First-principles data

At the harmonic transition-state theory on RPBE//rev-vdW-DF2 level, the surface reaction SiH$_{4}$_ads → SiH$_{3}$_ads + H_ads on Mo(110) with 8.0 × 10¹⁴ cm⁻² of preadsorbed O (cell cross-section 1.12 nm^2) (remark: the layer rearranges into a higher form than its reference, and a lower one may exist; an adsorbed state may be short-lived; it may split as it lands) shows a log10 of the forward rate constant in s⁻¹ at 200 °C of 10.4, a log10 of the forward rate constant in s⁻¹ at 300 °C of 10.9 and a log10 of the forward rate constant in s⁻¹ at 400 °C of 11.3.
According to harmonic transition-state theory on rev-vdW-DF2, the elementary step cyclo[CH$_{2}$CH$_{2}$CH$_{2}$CH$_{2}$CH$_{2}$CH$_{2}$CHCH]* ⟶ cyclo[CH$_{2}$CH$_{2}$CH$_{2}$CHCH$_{2}$CH$_{2}$CHCH]* + H* on the Al-terminated (001) facet of θ-phase CuAl$_{2}$ (remark: this method missed its lab check on barriers) has a log10 of the forward rate constant in s⁻¹ at 200 °C of -6.0, a log10 of the forward rate constant in s⁻¹ at 300 °C of -2.8, a log10 of the forward rate constant in s⁻¹ at 400 °C of -0.5, a log₁₀(k_−1/s⁻¹), reverse step, per site with θ = 1 for each reacting adsorbate, T = 300 °C of 0.9 and a log10 of the reactive uptake coefficient per gas-surface collision at T = 300 °C of -10.6.
At the harmonic transition-state theory on r2SCAN+rVV10//rev-vdW-DF2 level, CH$_{3}$CCHCCH$_{3}$* → CH$_{3}$CCHCCH$_{2}$* + H* on Al/Ni-terminated NiAl(110) (remark: the same calculation in rev-vdW-DF2 missed its lab check on barriers) shows a log10 of the forward rate constant in s⁻¹ at 200 °C of 8.7, a log10 of the forward rate constant in s⁻¹ at 300 °C of 9.4, a log10 of the forward rate constant in s⁻¹ at 400 °C of 9.8 and a log₁₀(k_−1/s⁻¹), reverse step, per site with θ = 1 for each reacting adsorbate, T = 300 °C of 7.4.
At the harmonic transition-state theory on r2SCAN+rVV10//rev-vdW-DF2 level, the surface reaction H$_{2}$O_ads + I_ads → HI_ads + OH_ads on Ru/Si-terminated CsCl-structure RuSi(110) (remark: the same calculation in rev-vdW-DF2 missed its lab check on barriers) shows a log10(k$_{f}$/s⁻¹) at 200 °C, per site at unit coverages of -0.6, a log10(k$_{f}$/s⁻¹) at 300 °C, per site at unit coverages of 1.5, a log10(k$_{f}$/s⁻¹) at 400 °C, per site at unit coverages of 2.9 and a log₁₀(k_−1/s⁻¹), reverse step, per site with θ = 1 for each reacting adsorbate, T = 300 °C of 11.1.
At the harmonic transition-state theory on RPBE//rev-vdW-DF2 level, the reaction Al(CH3CH(CH2)CH3)F2* → AlF2* + CH3CH(CH2)CH3* on Al-terminated RuAl(100) shows a log10 of the forward rate constant in s⁻¹ at 200 °C of -0.5, a log10 of the forward rate constant in s⁻¹ at 300 °C of 1.8, a log10 of the forward rate constant in s⁻¹ at 400 °C of 3.5, a log₁₀(k_−1/s⁻¹), reverse step, per site with θ = 1 for each reacting adsorbate, T = 300 °C of 7.4 and a log10 of the reactive uptake coefficient per gas-surface collision at T = 300 °C of -2.9.
According to harmonic transition-state theory on r2SCAN+rVV10//rev-vdW-DF2, the reaction Si(CH3)(N(C(CH3)(NCH3))(CH3))* → Me-amd* + SiCH3* on Ru(0001) (Me-amd: N,N'-dimethylacetamidinate) (remark: the same calculation in rev-vdW-DF2 missed its lab check on barriers) has a log10 of the forward rate constant in s⁻¹ at 200 °C of 10.2, a log10 of the forward rate constant in s⁻¹ at 300 °C of 10.8, a log10 of the forward rate constant in s⁻¹ at 400 °C of 11.2 and a log₁₀(k_−1/s⁻¹), reverse step, per site with θ = 1 for each reacting adsorbate, T = 300 °C of 6.7.
According to harmonic transition-state theory on rev-vdW-DF2, the splitting of adsorbed MoO$_{2}$Cl into adsorbed MoOCl and one oxygen adatom on the silicon-terminated (10$\bar{1}$1) plane of hexagonal MoSi$_{2}$ (remark: this method missed its lab check on barriers; only an estimate, as no saddle converged) has a log10 of the forward rate constant in s⁻¹ at 200 °C of 5.6, a log10 of the forward rate constant in s⁻¹ at 300 °C of 6.8, a log10 of the forward rate constant in s⁻¹ at 400 °C of 7.7 and a log₁₀(k_−1/s⁻¹), reverse step, per site with θ = 1 for each reacting adsorbate, T = 300 °C of 7.0.
At the harmonic transition-state theory on RPBE//rev-vdW-DF2 level, CH$_{2}$CHC(O)CHCHCHC* + O* → CH$_{2}$CHC(O)CHCCHC* + OH* on Rh(111) shows a log10(k$_{f}$/s⁻¹) at 200 °C, per site at unit coverages of -2.4, a log10(k$_{f}$/s⁻¹) at 300 °C, per site at unit coverages of 0.4, a log10(k$_{f}$/s⁻¹) at 400 °C, per site at unit coverages of 2.3 and a log₁₀(k_−1/s⁻¹), reverse step, per site with θ = 1 for each reacting adsorbate, T = 300 °C of 3.2.
According to harmonic transition-state theory on RPBE//rev-vdW-DF2, the bond scission of adsorbed CH$_{3}$CH(CH$_{3}$)OH that gives CH$_{3}$CH(CH$_{2}$)OH* and H* on iridium (111) has a log10 of the forward rate constant in s⁻¹ at 200 °C of 3.5, a log10 of the forward rate constant in s⁻¹ at 300 °C of 5.0, a log10 of the forward rate constant in s⁻¹ at 400 °C of 6.0, a log₁₀(k_−1/s⁻¹), reverse step, per site with θ = 1 for each reacting adsorbate, T = 300 °C of 5.8 and a log10 of the reactive uptake coefficient per gas-surface collision at T = 300 °C of -12.5.
According to harmonic transition-state theory on rev-vdW-DF2, *Al(CH$_{3}$)ClI → *AlClI + *CH$_{3}$ on the Al-terminated (110) facet of Al$_{3}$Ti (remark: this method missed its lab check on barriers) has a log10 of the forward rate constant in s⁻¹ at 200 °C of 8.7, a log10 of the forward rate constant in s⁻¹ at 300 °C of 9.3, a log10 of the forward rate constant in s⁻¹ at 400 °C of 9.7, a log₁₀(k_−1/s⁻¹), reverse step, per site with θ = 1 for each reacting adsorbate, T = 300 °C of 11.3 and a log10 of the reactive uptake coefficient per gas-surface collision at T = 300 °C of 0.0.
According to harmonic transition-state theory on optB88-vdW//rev-vdW-DF2, CH$_{2}$CHCH$_{2}$* + O* → CH$_{2}$CCH$_{2}$* + OH* on Cu(111) (remark: the same calculation in rev-vdW-DF2 missed its lab check on barriers) has a log10(k$_{f}$/s⁻¹) at 200 °C, per site at unit coverages of 1.7, a log10(k$_{f}$/s⁻¹) at 300 °C, per site at unit coverages of 3.7, a log10(k$_{f}$/s⁻¹) at 400 °C, per site at unit coverages of 5.0 and a log₁₀(k_−1/s⁻¹), reverse step, per site with θ = 1 for each reacting adsorbate, T = 300 °C of 7.1.
At the harmonic transition-state theory on optB88-vdW//rev-vdW-DF2 level, CH$_{3}$CHCH* → CH$_{3}$CHC* + H* on Al/Co-terminated CoAl(110) (remark: the same calculation in rev-vdW-DF2 missed its lab check on barriers) shows a log10 of the forward rate constant in s⁻¹ at 200 °C of 10.9, a log10 of the forward rate constant in s⁻¹ at 300 °C of 11.5, a log10 of the forward rate constant in s⁻¹ at 400 °C of 11.8 and a log₁₀(k_−1/s⁻¹), reverse step, per site with θ = 1 for each reacting adsorbate, T = 300 °C of 6.2.
At the harmonic transition-state theory on optB88-vdW//rev-vdW-DF2 level, the reaction AlH2Cl* → AlH2* + Cl* on W(110) (remark: the same calculation in rev-vdW-DF2 missed its lab check on barriers; the barrier may be far too high, as the path may not begin at the reactant's lowest pose) shows a log10 of the forward rate constant in s⁻¹ at 200 °C of 5.2, a log10 of the forward rate constant in s⁻¹ at 300 °C of 6.5, a log10 of the forward rate constant in s⁻¹ at 400 °C of 7.4, a log₁₀(k_−1/s⁻¹), reverse step, per site with θ = 1 for each reacting adsorbate, T = 300 °C of 7.2 and a log10 of the reactive uptake coefficient per gas-surface collision at T = 300 °C of 0.0.
According to harmonic transition-state theory on r2SCAN+rVV10//rev-vdW-DF2, the reaction NH2* → NH* + H* on Si-terminated C49-TiSi2(021) (axes a < c < b) (remark: the same calculation in rev-vdW-DF2 missed its lab check on barriers) has a log10 of the forward rate constant in s⁻¹ at 200 °C of 0.7, a log10 of the forward rate constant in s⁻¹ at 300 °C of 2.9, a log10 of the forward rate constant in s⁻¹ at 400 °C of 4.4 and a log₁₀(k_−1/s⁻¹), reverse step, per site with θ = 1 for each reacting adsorbate, T = 300 °C of 3.3.
At the harmonic transition-state theory on rev-vdW-DF2 level, the cleavage of adsorbed SiIN(C(CH$_{3}$)(NCH$_{3}$))(CH$_{3}$) into surface-bound N,N'-dimethylacetamidinate and SiI on the nickel-terminated (100) face of delta-Ni$_{2}$Si (axes chosen so that b < a < c) (Me-amd: N,N'-dimethylacetamidinate) (remark: this method missed its lab check on barriers; an adsorbate has partly split) shows a log10 of the forward rate constant in s⁻¹ at 200 °C of 4.8, a log10 of the forward rate constant in s⁻¹ at 300 °C of 6.1 and a log10 of the forward rate constant in s⁻¹ at 400 °C of 7.0.
At the harmonic transition-state theory on RPBE//rev-vdW-DF2 level, the reaction SiCl2I2* → SiCl2I* + I* on Si-terminated tetragonal WSi2(112) (remark: an adsorbate has partly split) shows a log10 of the forward rate constant in s⁻¹ at 200 °C of 11.5, a log10 of the forward rate constant in s⁻¹ at 300 °C of 11.6 and a log10 of the forward rate constant in s⁻¹ at 400 °C of 11.6.